| Compound | Symmetry | Case | Functional | Result | observed |
|---|---|---|---|---|---|
| CoMnCa2O6 | P4/mmm | - | PBEsol | a-axis lattice constant 3.684 Å; lattice parameter c 7.519 Å; ρ 4.719 g cm⁻³; average nearest-neighbor distance 1.999 Å | - |
| Sn4Cu3Au | P2/m | [100] axis strained uniaxially by +1.5% | PBEsol | a-axis lattice constant 5.213 Å; b-axis length 4.191 Å; lattice parameter c 7.149 Å; ρ 9.170 g cm⁻³; average nearest-neighbor distance 2.635 Å; shortest Au–neighbor distance in the first coordination shell 2.606 Å | - |
| MnSm2SbO7 | Imma | - | PBE+U | a-axis lattice constant 7.235 Å; b-axis length 7.562 Å; lattice parameter c 10.50 Å | - |
| Sn2TiS6 | P-3m1 | - | PBE+D3(BJ) | a-axis lattice constant 3.578 Å; lattice parameter c 17.17 Å; ρ 4.167 g cm⁻³; average nearest-neighbor distance 2.526 Å | - |
| In4NPAs2 | Pm | Pm-ordered, unlike-pair fraction 62% | PBE | a-axis lattice constant 6.751 Å; b-axis length 4.114 Å; lattice parameter c 7.173 Å; ρ 5.452 g cm⁻³; average nearest-neighbor distance 2.416 Å | - |
| PdAuSn8 | C222 | +1.6% uniaxial strain along [010] | PBEsol | a-axis lattice constant 6.430 Å; b-axis length 11.69 Å; lattice parameter c 6.463 Å; ρ 8.563 g cm⁻³; average nearest-neighbor distance 2.797 Å; shortest Au–neighbor distance in the first coordination shell 2.856 Å | - |
| Hf2CaSr2O7 | I4mm | 1.5 GPa | PBE | a-axis lattice constant 4.107 Å; lattice parameter c 20.60 Å; ρ 6.538 g cm⁻³; average nearest-neighbor distance 2.165 Å; shortest Sr–neighbor distance in the first coordination shell 2.322 Å; longest Sr–X distance (X = first-shell neighbor) 2.914 Å | - |
| ZnMgSiO4 | Imma | under biaxial strain of +0.8% in the (001) plane | PBEsol | a-axis lattice constant 5.674 Å; b-axis length 5.805 Å; lattice parameter c 8.443 Å; ρ 4.341 g cm⁻³; average nearest-neighbor distance 1.856 Å; shortest Zn–neighbor distance in the first coordination shell 2.038 Å | - |
| ZrAl2BaO6 | R32 | - | PBE | a-axis lattice constant 5.402 Å; lattice parameter c 13.32 Å; ρ 5.604 g cm⁻³; average nearest-neighbor distance 2.017 Å | - |
| Pd3IrSi4 | Pm | [001] axis strained uniaxially by +3% | PBE | a-axis lattice constant 5.596 Å; b-axis length 3.385 Å; lattice parameter c 6.333 Å; ρ 8.633 g cm⁻³; average nearest-neighbor distance 2.443 Å; shortest Pd–neighbor distance in the first coordination shell 2.426 Å | - |
| L11 PtPd | - | - | LDA | a-axis lattice constant 2.734 Å; lattice parameter c 13.43 Å; ρ 17.28 g cm⁻³; average nearest-neighbor distance 2.734 Å | - |
| NaCrSe2 | R-3m | - | PBEsol | a-axis lattice constant 3.717 Å; lattice parameter c 20.21 Å; ρ 4.797 g cm⁻³; average nearest-neighbor distance 2.636 Å; shortest Na–neighbor distance in the first coordination shell 2.954 Å; longest Na–X distance (X = first-shell neighbor) 2.954 Å | a = 3.729, c = 20.48 Å (rhombohedral) |
| Ge2Sb4Se3Te5 | R3m | - | rev-vdW-DF2 | a-axis lattice constant 4.195 Å; lattice parameter c 77.59 Å; ρ 6.351 g cm⁻³; average nearest-neighbor distance 2.930 Å | - |
| Al2GaScN4 | P3m1 | under biaxial strain of -0.5% in the (0001) plane | PBEsol | a-axis lattice constant 3.200 Å; lattice parameter c 10.40 Å; ρ 4.044 g cm⁻³; average nearest-neighbor distance 1.931 Å; shortest Sc–neighbor distance in the first coordination shell 2.003 Å; longest Sc–X distance (X = first-shell neighbor) 2.141 Å | - |
| Ag3TlSe2 | C2/m | under biaxial strain of -0.8% in the (001) plane | r2SCAN | a-axis lattice constant 16.36 Å; b-axis length 4.295 Å; lattice parameter c 8.943 Å; ρ 7.960 g cm⁻³; average nearest-neighbor distance 2.752 Å; shortest Se–neighbor distance in the first coordination shell 2.598 Å | - |
| Li4MnCo3O8 | R-3m | -1% biaxial strain in the (0001) plane | PBE | a-axis lattice constant 5.664 Å; lattice parameter c 14.18 Å; ρ 4.898 g cm⁻³; average nearest-neighbor distance 1.978 Å; shortest Co–neighbor distance in the first coordination shell 1.937 Å; longest Co–X distance (X = first-shell neighbor) 1.944 Å | - |